Simulation summary

formula; space group; functional; formation energy [eV/atom]
orthorhombic NiYGe3; #65; BLYP; -0.5